Simulation summary

BiTiTaO6 (P-31c) by r2SCAN meta-GGA => Pugh ratio (K/G) 2.15, longitudinal sound velocity 5.75 km/s, shear wave velocity 3.08 km/s, average sound speed v_avg 3.44 km/s, Debye temperature TD 436 K, lower limit of lattice thermal conductivity 1.2 W/(m K)
orthorhombic NbVS2 (niobium vanadium sulfide) (Pnma, #62) by r2SCAN meta-GGA (remark: metallic, and in good metals electrons carry most of the heat) => Pugh ratio (K/G) 1.14, longitudinal sound velocity 5.98 km/s, shear wave velocity 3.80 km/s, average sound speed v_avg 4.18 km/s, Debye temperature TD 495 K, lower limit of lattice thermal conductivity 1.2 W/(m K)
Ca2Ni4AlGe3 (P-4m2) by r2SCAN meta-GGA (remark: metallic, and in good metals electrons carry most of the heat) => Pugh ratio (K/G) 2.60, longitudinal sound velocity 5.27 km/s, shear wave velocity 2.66 km/s, average sound speed v_avg 2.98 km/s, Debye temperature TD 352 K, lower limit of lattice thermal conductivity 0.92 W/(m K)
monoclinic C9H24Ga2N2 (P2/c, #13) by r2SCAN+rVV10 => Pugh ratio (K/G) 1.64, longitudinal sound velocity 3.37 km/s, shear wave velocity 1.95 km/s, average sound speed v_avg 2.17 km/s, Debye temperature TD 317 K, lower limit of lattice thermal conductivity 0.98 W/(m K)
monoclinic ordered Hf2In0.5Al0.5 (C2/m, #12) by r2SCAN meta-GGA (remark: metallic, and in good metals electrons carry most of the heat) => Pugh ratio (K/G) 2.01, longitudinal sound velocity 4.05 km/s, shear wave velocity 2.21 km/s, average sound speed v_avg 2.47 km/s, Debye temperature TD 267 K, lower limit of lattice thermal conductivity 0.62 W/(m K)
orthorhombic LaY3 intermetallic (Cmmm, #65) by r2SCAN meta-GGA (remark: metallic, and in good metals electrons carry most of the heat) => Pugh ratio (K/G) 1.36, longitudinal sound velocity 3.41 km/s, shear wave velocity 2.08 km/s, average sound speed v_avg 2.29 km/s, Debye temperature TD 210 K, lower limit of lattice thermal conductivity 0.40 W/(m K)
CaMnGeO4 (Pnma) by r2SCAN+U => Pugh ratio (K/G) 2.26, longitudinal sound velocity 6.36 km/s, shear wave velocity 3.35 km/s, average sound speed v_avg 3.75 km/s, Debye temperature TD 469 K, lower limit of lattice thermal conductivity 1.3 W/(m K)
monoclinic CuTeF6 (C2/c, #15) by r2SCAN meta-GGA => Pugh ratio (K/G) 1.60, longitudinal sound velocity 3.54 km/s, shear wave velocity 2.07 km/s, average sound speed v_avg 2.29 km/s, Debye temperature TD 283 K, lower limit of lattice thermal conductivity 0.74 W/(m K)
rhombohedral HfP2Se6 (R3, #146) by r2SCAN+rVV10 => Pugh ratio (K/G) 1.39, longitudinal sound velocity 2.74 km/s, shear wave velocity 1.66 km/s, average sound speed v_avg 1.83 km/s, Debye temperature TD 182 K, lower limit of lattice thermal conductivity 0.38 W/(m K)
rhombohedral LaZr4Se8 (lanthanum zirconium selenide) (R-3m, #166) by r2SCAN+rVV10 (remark: metallic, and in good metals electrons carry most of the heat) => Pugh ratio (K/G) 1.59, longitudinal sound velocity 4.17 km/s, shear wave velocity 2.44 km/s, average sound speed v_avg 2.71 km/s, Debye temperature TD 270 K, lower limit of lattice thermal conductivity 0.56 W/(m K)
tetragonal SrCa12 intermetallic (I4/mmm, #139) by r2SCAN meta-GGA (remark: metallic, and in good metals electrons carry most of the heat) => Pugh ratio (K/G) 2.13, longitudinal sound velocity 4.07 km/s, shear wave velocity 2.19 km/s, average sound speed v_avg 2.44 km/s, Debye temperature TD 203 K, lower limit of lattice thermal conductivity 0.36 W/(m K)
B2 CdAu by r2SCAN meta-GGA (remark: metallic, and in good metals electrons carry most of the heat) => Pugh ratio (K/G) 7.24, longitudinal sound velocity 3.04 km/s, shear wave velocity 1.04 km/s, average sound speed v_avg 1.18 km/s, Debye temperature TD 132 K, lower limit of lattice thermal conductivity 0.40 W/(m K)
tetragonal ZrIr2 intermetallic (I4_1/amd, #141) by r2SCAN meta-GGA (remark: metallic, and in good metals electrons carry most of the heat) => Pugh ratio (K/G) 2.08, longitudinal sound velocity 5.03 km/s, shear wave velocity 2.72 km/s, average sound speed v_avg 3.04 km/s, Debye temperature TD 357 K, lower limit of lattice thermal conductivity 0.91 W/(m K)
monoclinic Ba2AgAl2 intermetallic (C2/c, #15) by r2SCAN meta-GGA (remark: metallic, and in good metals electrons carry most of the heat) => Pugh ratio (K/G) 2.21, longitudinal sound velocity 3.35 km/s, shear wave velocity 1.78 km/s, average sound speed v_avg 1.99 km/s, Debye temperature TD 187 K, lower limit of lattice thermal conductivity 0.39 W/(m K)
trigonal LaPdCrO6 (lanthanum palladium chromium oxide) (P-31c, #163) by r2SCAN meta-GGA => Pugh ratio (K/G) 3.13, longitudinal sound velocity 6.13 km/s, shear wave velocity 2.90 km/s, average sound speed v_avg 3.27 km/s, Debye temperature TD 416 K, lower limit of lattice thermal conductivity 1.2 W/(m K)
orthorhombic MgMn3Pd4 intermetallic (Fmmm, #69) by r2SCAN meta-GGA (remark: metallic, and in good metals electrons carry most of the heat) => Pugh ratio (K/G) 2.15, longitudinal sound velocity 5.00 km/s, shear wave velocity 2.68 km/s, average sound speed v_avg 3.00 km/s, Debye temperature TD 362 K, lower limit of lattice thermal conductivity 0.95 W/(m K)
cubic ScMg3 intermetallic (Fm-3m, #225) by r2SCAN meta-GGA (remark: metallic, and in good metals electrons carry most of the heat) => Pugh ratio (K/G) 1.47, longitudinal sound velocity 6.36 km/s, shear wave velocity 3.80 km/s, average sound speed v_avg 4.20 km/s, Debye temperature TD 444 K, lower limit of lattice thermal conductivity 0.98 W/(m K)
VIrGe (F-43m) by r2SCAN meta-GGA => Pugh ratio (K/G) 2.77, longitudinal sound velocity 5.31 km/s, shear wave velocity 2.62 km/s, average sound speed v_avg 2.94 km/s, Debye temperature TD 346 K, lower limit of lattice thermal conductivity 0.92 W/(m K)
monoclinic Zr2VN2 (zirconium vanadium nitride) (C2/m, #12) by r2SCAN meta-GGA (remark: metallic, and in good metals electrons carry most of the heat) => Pugh ratio (K/G) 1.60, longitudinal sound velocity 7.65 km/s, shear wave velocity 4.47 km/s, average sound speed v_avg 4.96 km/s, Debye temperature TD 629 K, lower limit of lattice thermal conductivity 1.7 W/(m K)
orthorhombic Ta6W5Ir intermetallic (Immm, #71) by r2SCAN meta-GGA (remark: metallic, and in good metals electrons carry most of the heat) => Pugh ratio (K/G) 2.35, longitudinal sound velocity 4.79 km/s, shear wave velocity 2.49 km/s, average sound speed v_avg 2.79 km/s, Debye temperature TD 325 K, lower limit of lattice thermal conductivity 0.83 W/(m K)
Sr2PtAu (P21/m) by r2SCAN meta-GGA (remark: metallic, and in good metals electrons carry most of the heat) => Pugh ratio (K/G) 2.11, longitudinal sound velocity 3.11 km/s, shear wave velocity 1.68 km/s, average sound speed v_avg 1.87 km/s, Debye temperature TD 184 K, lower limit of lattice thermal conductivity 0.39 W/(m K)
Y3CuZn (Cmcm) by r2SCAN meta-GGA (remark: metallic, and in good metals electrons carry most of the heat) => Pugh ratio (K/G) 1.77, longitudinal sound velocity 4.39 km/s, shear wave velocity 2.49 km/s, average sound speed v_avg 2.77 km/s, Debye temperature TD 285 K, lower limit of lattice thermal conductivity 0.62 W/(m K)
BaPdCuSi2 (I-4m2) by r2SCAN meta-GGA (remark: metallic, and in good metals electrons carry most of the heat) => Pugh ratio (K/G) 2.23, longitudinal sound velocity 4.16 km/s, shear wave velocity 2.21 km/s, average sound speed v_avg 2.46 km/s, Debye temperature TD 273 K, lower limit of lattice thermal conductivity 0.66 W/(m K)
YInS2 (R3m) by r2SCAN+rVV10 => Pugh ratio (K/G) 2.06, longitudinal sound velocity 4.07 km/s, shear wave velocity 2.21 km/s, average sound speed v_avg 2.47 km/s, Debye temperature TD 250 K, lower limit of lattice thermal conductivity 0.55 W/(m K)